* Zn4SeS3 [P-43m]: Stillinger-Weber (force field) enthalpy of mixing ΔH_mix from the F-43m end members ZnS and ZnSe 11.78 meV/atom